First-principles data

compound; space group; case; functional; remark; electron work function [eV]
La2AgF8; C2/m; (010) surface, 5.6 Å film; PBEsol; -; 5.76
Fe3Al4; I4/mmm; (100) surface plane, thickness t = 7.4 Å; r2SCAN; doubtful; 3.94
Nb2Co3Cu; Ama2; (010) surface plane, thickness t = 12.3 Å; PBEsol; -; 4.31
NbP2; C2/m; (010) surface, 4.9 Å film; PBEsol; -; 4.39
Ru2CoAl3; P-3m1; (11-20) surface plane, thickness t = 10.4 Å; PBEsol; -; 4.80
PdCo3SiGe3; Cm; (010) surface plane, thickness t = 8.9 Å; HSE06; -; 4.70
Co4Pd; P-3m1; (10-11) surface plane, thickness t = 8.8 Å; r2SCAN; -; 4.60
La6Ru2Zn; C2/m; (010) surface plane, thickness t = 7.8 Å; HSE06; -; 2.84
Ni2Se3S; -; Ni_Se^{0} (site 3 of 3) in a sheet, 36-site supercell; rMS-RPBEl; -; 5.03
Ni2Al5; -; thin film exposing the (001) face, approx. thickness 10 Å, In instead of the outermost Al; BEEF-vdW; -; 4.67
RhNi3; Pmmn; (100) surface plane, thickness t = 8.2 Å; r2SCAN; -; 4.97
Ta3Nb2W5; P2/m; (110) surface, 9.5 Å film; r2SCAN; -; 3.97
RuRh4; I4/m; (001) surface plane, thickness t = 5.7 Å; HSE06; -; 4.88
YScAu2Ga2; P-3m1; (11-20) surface plane, thickness t = 8.8 Å; optB88-vdW; -; 4.52
Y4PdAg2Ga; R-3m; (10-10) surface plane, thickness t = 7.2 Å; optB88-vdW; -; 3.36
W3MoCr2; P4/mmm; (101) surface plane, thickness t = 5.8 Å; HSE06; -; 4.27